Calculations on ordered W0.25Mo0.75Te2 (Imm2, No. 44) (+1% biaxial strain in the (010) plane) with DFT (PBE) yield a hole mass (harmonic mean over directions) of 1.317 m_e. Calculations on SrNi2As2 (strontium nickel arsenide) (I4/mmm, No. 139) (+1.2% biaxial strain in the (001) plane) with DFT (PBE) yield a density of states within about 0.2 eV of the Fermi level of 0.591 states/eV per atom, an energy relative to the unstrained cell of 1.096 meV/atom and a mean in-plane stress, positive in tension of 0.990 GPa. With DFT (PBE), we obtain for ordered InP0.5Sb0.5 (P3m1, No. 156) an elastic constant C44 of 18.88 GPa, a Poisson's ratio (Hill average) of 0.287, a Vickers hardness (empirical estimate) of 3.342 GPa, a longitudinal speed of sound in a polycrystal of 3.822 km/s, a transverse speed of sound in a polycrystal of 2.088 km/s and an elastic Debye temperature of 220.1 K. With hybrid DFT (HSE06), we obtain for orthorhombic FeSe2 (-1.2% uniaxial strain along [010]) (remark: doubtful) a calculated smallest direct gap of 1.978 eV. With DFT (PBE), we obtain for Al2B3N3P2 (Cm, No. 8) (at 15 GPa) (remark: doubtful) a hole mass (harmonic mean over directions) of 0.441 m_e. Calculations on LuLaSi2O7 (C2, No. 5) (+6.75% shear strain between [100] and [010]) with DFT (r2SCAN) yield an energy relative to the unstrained cell of 9.023 meV/atom and a shear stress of 3.206 GPa. Calculations on ordered Ge0.875Sn0.125 (P3m1, No. 156) (+3% biaxial strain in the (0001) plane, other dimensions held) with GFN1-xTB (tight binding) yield an energy relative to the unstrained cell of 19.20 meV/atom and a mean in-plane stress, positive in tension of 3.764 GPa. Calculations on SnSi5C6 (P3m1, No. 156) with PET-MAD-S 1.6 (machine-learned potential) yield an elastic constant C44 of 125.9 GPa. Calculations on ilmenite SnCdO3 (R-3, No. 148) with DFT (PBE) (remark: doubtful: it includes the strain energy of another functional's geometry) yield a formation energy of -1.31 eV/atom. Calculations on ordered AlSb0.6As0.4 (I-4m2, No. 119) with PET-OMat-S (machine-learned potential) yield a shear modulus (Hill average) of 31.71 GPa, a Young's modulus (Hill average) of 79.79 GPa, an elastic constant C11 of 103.0 GPa, an elastic constant C12 of 22.02 GPa, an elastic constant C13 of 40.29 GPa and an elastic constant C33 of 83.93 GPa. Calculations on MgCd2ZnTe4 (magnesium cadmium zinc telluride) (Cm, No. 8) with DFT (r2SCAN) yield a calculated smallest direct gap of 1.621 eV. Measurements on TaC (Fm-3m) find a C44 of 190 GPa (B1, single crystal, neutron data). With WC, we obtain for cubic TaC an elastic constant C44 of 180.4 GPa.